At the PBEsol level, CaPdGa in P21/c, No. 14 shows a Debye temperature from elastic wave velocities of 271.2 K.